Calculated properties

| compound | symmetry | method | result |
|---|---|---|---|
| Rb4KCe3Se8 | R-3m | r2SCAN+rVV10 | EFG tensor eigenvalue Vzz for K 1.25 ×10²¹ V/m²; EFG asymmetry parameter η at the K site 0.00; size of the K NMR quadrupolar coupling CQ 1.83 MHz; highest K NQR frequency 0.913 MHz |
| CsRb2LiBr4 | Cmcm | r2SCAN+rVV10 | average volume per atom 38.0 Å³ per atom |